Computed values

DD-PBE0 on HSE06 geometries gives the ($\mathrm{Mg_{Hf}}$ + $\mathrm{Sc_{Hf}}$) complex in ferroelectric orthorhombic hafnium oxide (charge 0, spin 1/2, about C1 symmetry, nucleus: Hf with 7 O at 2.05 to 2.21 Å, 2.16 Å from the atom with the most spin) (remark: a lower, rearranged state exists; the electron may be partly the host's own; the isotropic part lacks core polarization) a Hf-177 isotropic HFCC of -18.2 MHz and a ¹⁷⁷Hf anisotropic hyperfine parameter b (A∥ = a + 2b) of 0.55 MHz.